Simulation summary

Formula & Symmetry & Functional & Result \\
\hline
La$_3$Mg$_4$Al$_2$ & C2/m & r2SCAN & EFG V$_{zz}$ (Al) -1.37 ×10²¹ V/m²; Al-site field-gradient asymmetry parameter 0.65; Al NQCC (absolute value) 4.86 MHz; max. NQR freq. (Al) 1.36 MHz \\
Ba2Ag3US6 & C2/m & r²SCAN+rVV10 & EFG V$_{zz}$ (Ba) -8.22 ×10²¹ V/m²; Ba-site field-gradient asymmetry parameter 0.45; Ba NQCC (absolute value) 46.9 MHz; max. NQR freq. (Ba) 24.2 MHz \\
Dy$_3$Ni$_6$Si$_2$ & Im$\bar{3}$m & r2SCAN & EFG V$_{zz}$ (Ni) 1.89 ×10²¹ V/m²; Ni-site field-gradient asymmetry parameter 0.26; Ni NQCC (absolute value) 7.40 MHz; max. NQR freq. (Ni) 3.74 MHz; EFG V$_{zz}$ (Si) -0.60 ×10²¹ V/m²; Si-site field-gradient asymmetry parameter 0.00 \\
Sr$_2$InNpO$_6$ & P2$_1$/c & r²SCAN+U & EFG V$_{zz}$ (Sr) -4.93 ×10²¹ V/m²; Sr-site field-gradient asymmetry parameter 0.20; Sr NQCC (absolute value) 36.4 MHz; max. NQR freq. (Sr) 6.05 MHz; EFG V$_{zz}$ (In) 2.44 ×10²¹ V/m²; In-site field-gradient asymmetry parameter 0.71 \\
B$_2$TeO$_5$ & C2/c & r²SCAN+rVV10 & EFG V$_{zz}$ (Te) -43.3 ×10²¹ V/m²; Te-site field-gradient asymmetry parameter 0.20 \\
chalcopyrite silver aluminium sulfide & - & r2SCAN & EFG V$_{zz}$ (Ag) 5.22 ×10²¹ V/m²; Ag-site field-gradient asymmetry parameter 0.00; EFG V$_{zz}$ (Al) -0.115 ×10²¹ V/m²; Al-site field-gradient asymmetry parameter 0.00; Al NQCC (absolute value) 0.406 MHz; max. NQR freq. (Al) 0.122 MHz \\
RbBeVO4 & Pna21 & r2SCAN & EFG V$_{zz}$ (Rb) 3.14 ×10²¹ V/m²; Rb-site field-gradient asymmetry parameter 0.37; Rb NQCC (absolute value) 10.1 MHz; max. NQR freq. (Rb) 5.18 MHz; EFG V$_{zz}$ (Be) 0.069 ×10²¹ V/m²; Be-site field-gradient asymmetry parameter 0.67 \\
MnPt$_2$Cu$_5$ & Pbam & r2SCAN & EFG V$_{zz}$ (Mn) 4.64 ×10²¹ V/m²; Mn-site field-gradient asymmetry parameter 0.07; Mn NQCC (absolute value) 37.0 MHz; max. NQR freq. (Mn) 11.1 MHz \\
Ba$_3$SrTa$_2$O$_9$ & P$\bar{3}$m1 & r2SCAN & EFG V$_{zz}$ (Sr) -7.93 ×10²¹ V/m²; Sr-site field-gradient asymmetry parameter 0.00; Sr NQCC (absolute value) 58.5 MHz; max. NQR freq. (Sr) 9.75 MHz; EFG V$_{zz}$ (Ta) 7.82 ×10²¹ V/m²; Ta-site field-gradient asymmetry parameter 0.00 \\
Cu2CdSiSeS3 & Cm & r2SCAN & EFG V$_{zz}$ (Si) -0.35 ×10²¹ V/m²; Si-site field-gradient asymmetry parameter 0.85; EFG V$_{zz}$ (Se) 22.1 ×10²¹ V/m²; Se-site field-gradient asymmetry parameter 0.38 \\
MgCo4Al8 & I4/mmm & r2SCAN & EFG V$_{zz}$ (Mg) 0.53 ×10²¹ V/m²; Mg-site field-gradient asymmetry parameter 0.05; Mg NQCC (absolute value) 2.53 MHz; max. NQR freq. (Mg) 0.758 MHz; EFG V$_{zz}$ (Co) 5.58 ×10²¹ V/m²; Co-site field-gradient asymmetry parameter 0.82 \\
BaAu$_{11}$Al & C2/m & r2SCAN & EFG V$_{zz}$ (Ba) -2.15 ×10²¹ V/m²; Ba-site field-gradient asymmetry parameter 0.47; Ba NQCC (absolute value) 12.3 MHz; max. NQR freq. (Ba) 6.37 MHz; EFG V$_{zz}$ (Al) -2.98 ×10²¹ V/m²; Al-site field-gradient asymmetry parameter 0.12 \\
NaLa$_2$(CO$_3$)$_3$F & P$\bar{6}$m2 & r2SCAN & EFG V$_{zz}$ (Na) -0.85 ×10²¹ V/m²; Na-site field-gradient asymmetry parameter 0.00; Na NQCC (absolute value) 2.14 MHz; max. NQR freq. (Na) 1.07 MHz; EFG V$_{zz}$ (La) -5.26 ×10²¹ V/m²; La-site field-gradient asymmetry parameter 0.00 \\
Y$_4$FeAl & C2/m & r2SCAN & EFG V$_{zz}$ (Fe) -3.24 ×10²¹ V/m²; Fe-site field-gradient asymmetry parameter 0.13; EFG V$_{zz}$ (Al) -1.00 ×10²¹ V/m²; Al-site field-gradient asymmetry parameter 0.02; Al NQCC (absolute value) 3.54 MHz; max. NQR freq. (Al) 1.06 MHz \\
Cu$_4$PdS$_4$ & I$\bar{4}$2m & r2SCAN & EFG V$_{zz}$ (S) 5.22 ×10²¹ V/m²; S-site field-gradient asymmetry parameter 0.35; S NQCC (absolute value) 8.76 MHz; max. NQR freq. (S) 4.47 MHz \\
AgZn$_4$ & Immm & r2SCAN & EFG V$_{zz}$ (Ag) 2.35 ×10²¹ V/m²; Ag-site field-gradient asymmetry parameter 0.41 \\